First-principles data

non-crystalline InGaZnO$_4$ formed by cooling at 270 kelvin per picosecond, In atom (with a share of the trapped electrons; neighbours O at 2.15, 2.16, 2.27, 2.34 and 2.37 Å; nearest metal Ga at 2.60 Å; 2.34 Å from the defect) at an O vacancy holding one H (charge -1; as H on metal; the missing O was bonded to 1 In, 1 Ga and 2 Zn; nearest metals Ga at 1.9 Å, Zn at 2.1 Å, In at 2.3 Å, Ga at 2.4 Å and Zn at 2.5 Å) / r2SCAN ΔSCF (remark: not checked against measurements; a learned potential made the glass; metals trap two of the electrons, and in HSE06 such forms are almost never as stable as charge +1; without the cell's charged background, about 0.2 eV higher per unit of positive charge) / core-level In 3d binding-energy shift (relative to its element's mean in the defect-free film) -0.72 eV